Calculations on substitutional Ga on an Si site near the amorphous SiO$_{2}$/amorphous InGaZnO$_{4}$ interface (a-SiO$_{2}$ side, 5.7 Å from interface 1, site with 4 O nearest neighbors) with HSE06 hybrid DFT (remark: one site in one model) yield a net spin moment, q = +1 of 0.00 Bohr magnetons, a Ga–O bond length, the shortest bond of the Ga atom, in charge state +1 of 1.704 Å and a q$_{IAO}$(Ga), charge state +1 of 1.31 e. Calculations on arsenic vacancy near the HfO$_{2}$/GaAs(110) interface (d = 5.0 Å from interface 1 on the GaAs side, upper GaAs (110) face contacting HfO$_{2}$, 4×Ga coordination) with HSE06 hybrid DFT (remark: one site in one model) yield a net spin moment, q = 0 of 1 Bohr magnetons, a shortest distance between Ga atoms on opposite sides of the vacancy, charge state 0 of 2.80 Å and a max. Hirshfeld spin per atom (Ga, q = 0) of 0.32 Bohr magnetons. With HSE06 hybrid DFT, we obtain for a regular Si atom (as a self-trapping site) near the interface of HfO2/SiO2 on Si(001) (model 2) (1.6 Å into the a-SiO$_{2}$ layer from interface 3, its second interface with HfO$_{2}$, bonded to 4 O) (remark: one site in one model) a net spin moment, q = 0 of 0.00 Bohr magnetons. With HSE06 hybrid DFT, we obtain for C_Si near the 4H-SiC(1$\bar{1}$00)/SiO$_{2}$ interface (site bonded to 3 C + 1 O, 4H-SiC region, 0.3 Å from interface 2) (remark: one site in one model) a net spin moment, q = -1 of 1 Bohr magnetons, a shortest bond length of the C atom, to C, charge state -1 of 1.574 Å, a q$_{IAO}$(C), charge state -1 of 0.02 e and a max. Hirshfeld spin per atom (C, q = -1) of 0.51 Bohr magnetons. With HSE06 hybrid DFT, we obtain for In on Al's site near the interface of Al2O3 on As-terminated In0.5Ga0.5As(001) (0.2 Å into the amorphous Al2O3 from interface 1, the upper As-terminated (001) face of In0.5Ga0.5As against Al2O3, at a site bonded to 1 As + 4 O) (remark: one site in one model) a net spin moment, q = -1 of 1 Bohr magnetons, an In–O bond length, the shortest bond of the In atom, in charge state -1 of 2.114 Å, a q$_{IAO}$(In), charge state -1 of 0.62 e and a max. Hirshfeld spin per atom (As, q = -1) of 0.30 Bohr magnetons. With HSE06+D3(BJ), we obtain for near-interface V_O, amorphous HfO$_{2}$ on 1L WS$_{2}$ (a-HfO$_{2}$ side, 2.2 Å from interface 2, site with 3 Hf nearest neighbors) (remark: one site in one model) a net spin moment, q = +2 of 0.00 Bohr magnetons and a shortest distance between Hf atoms on opposite sides of the vacancy, charge state +2 of 3.32 Å. With HSE06 hybrid DFT, we obtain for the oxygen-vacancy–chlorine complex near the interface of m-HfO$_{2}$(001) grown on a-SiO$_{2}$ (distance to interface 1 = 0.2 Å, in m-HfO$_{2}$) (remark: one site in one model; the defect moves or rebonds away from this site; its depth differs with its charge) a net spin moment, q = -1 of 0.00 Bohr magnetons, a Cl–Si bond length, the shortest bond of the Cl atom, in charge state -1 of 2.094 Å and a q$_{IAO}$(Cl), charge state -1 of -0.20 e. Calculations on P on Si's site with added H near the interface of HfO2/SiO2 on Si0.75Ge0.25(001) strained to Si (2.1 Å into the Si0.75Ge0.25 from interface 1, the upper (001) face of Si0.75Ge0.25 against SiO2) with HSE06 hybrid DFT (remark: one site in one model) yield a net spin moment, q = 0 of 0.00 Bohr magnetons. Calculations on H_i close to the Si(001)–Si$_{2}$N$_{2}$O boundary (0.1 Å deep in the amorphous Si$_{2}$N$_{2}$O measured from interface #2, number of bonds: 1 to N for charge +1 e, 1 to Si for charge -1 e) with HSE06 hybrid DFT (remark: one site in one model; its depth differs with its charge) yield a net spin moment, q = +1 of 0.00 Bohr magnetons, a H–N bond length, the shortest bond of the H atom, in charge state +1 of 1.025 Å and a q$_{IAO}$(H), charge state +1 of 0.33 e. Calculations on one Br atom on a free-standing graphene sheet with a double-vacancy defect (at its landing site) with HSE06-D3(BJ) on r2SCAN+rVV10 geometries (remark: the spin state depends on the k-mesh) yield a net magnetic moment of 1 Bohr magnetons. With HSE06 hybrid DFT, we obtain for the hydrogen–oxygen-vacancy complex in the vicinity of the Si(001)–Si$_{4}$O$_{5}$N$_{2}$ interface (in the amorphous Si$_{4}$O$_{5}$N$_{2}$, 1.5 Å away from interface 1) (remark: one site in one model; the passivant doesn't stay bonded at the defect) a net spin moment, q = +1 of 0.00 Bohr magnetons, a H–N bond length, the shortest bond of the H atom, in charge state +1 of 1.033 Å and a q$_{IAO}$(H), charge state +1 of 0.33 e. With HSE06 hybrid DFT, we obtain for an N vacancy decorated with 2 H atoms in the interfacial region of Si$_{3}$N$_{4}$ on the polar faces of GaN (depth 1.4 Å in the GaN, Ga-polar (0001) face against Si$_{3}$N$_{4}$, interface 1) (remark: one site in one model; its depth differs with its charge) a net spin moment, q = 0 of 1 Bohr magnetons and a max. Hirshfeld spin per atom (Ga, q = 0) of 0.19 Bohr magnetons. Calculations on V_O defect in the interface region of GeO$_{2}$ on Ge(001) (a-GeO$_{2}$ side, 0.9 Å from interface 2, site with 2 Ge nearest neighbors) with HSE06 hybrid DFT (remark: one site in one model) yield a net spin moment, q = +2 of 0.00 Bohr magnetons and a shortest distance between Ge atoms on opposite sides of the vacancy, charge state +2 of 4.04 Å. Calculations on near-interface V_Ga, fully strained (pseudomorphic) Al$_{0.5}$Ga$_{0.5}$N on GaN(0001) (4.1 Å from interface 1 toward the Al$_{0.5}$Ga$_{0.5}$N interior, Ga-face ((0001)) GaN abutting Al$_{0.5}$Ga$_{0.5}$N, 4 N neighbour shell) with HSE06 hybrid DFT (remark: one site in one model) yield a net spin moment, q = -1 of 2 Bohr magnetons, a shortest distance between N atoms on opposite sides of the vacancy, charge state -1 of 3.45 Å and a max. Hirshfeld spin per atom (N, q = -1) of 0.72 Bohr magnetons. Calculations on N on Si's site with added H near the interface of nitrided SiO2 on Si(001) (2.6 Å from interface 1 on the Si side) with HSE06 hybrid DFT (remark: one site in one model; the passivant doesn't stay bonded at the defect) yield a net spin moment, q = +1 of 1 Bohr magnetons and a max. Hirshfeld spin per atom (Si, q = +1) of 0.49 Bohr magnetons. Calculations on a Ge vacancy near the SiO$_{2}$/strained Si$_{0.75}$Ge$_{0.25}$(110) interface (in-plane lattice parameter of Si) (4.8 Å into Si$_{0.75}$Ge$_{0.25}$ from interface 1, local environment 1 Ge + 3 Si) with HSE06 hybrid DFT (remark: one site in one model) yield a net spin moment, q = 0 of 0.00 Bohr magnetons and a shortest distance between Si atoms on opposite sides of the vacancy, charge state 0 of 2.71 Å.